DFT results

According to optB88-vdW on rev-vdW-DF2 geometries, an ordered monolayer of the phosphonic acid C6H6F9O3P (R-PO(OH)2 → RPO3H* + ½ H2, R = 1H,1H,2H,2H-perfluorohexyl) on bare Ir(111) (2.62 molecules per nm², 1 per cell) (remark: not checked against measurements; noisy by about 0.05 eV) has a bare-surface work function Φ_0 of 5.77 eV.
At the optB88-vdW on rev-vdW-DF2 geometries level, an ordered monolayer of the alkyne C6H10 (R-C≡CH → RCC* + ½ H2, R = butyl) on clean RuAl(110) surface (3.99 molecules per nm², 1 per cell) (remark: not checked against measurements; r2SCAN+rVV10's magnetism here may be an artefact; noisy by about 0.05 eV) shows a bare-surface work function Φ_0 of 4.92 eV.
According to optB88-vdW on rev-vdW-DF2 geometries, an ordered monolayer of the sulfonic acid C6H6O3S (R-SO3H → RSO3* + H*, R = phenyl, H* on a surface anion) on clean RuO2(110) surface (2.55 molecules per nm², 1 per cell) (remark: not checked against measurements; r2SCAN+rVV10's magnetism here may be an artefact; noisy by about 0.05 eV) has a bare-surface work function Φ_0 of 5.75 eV.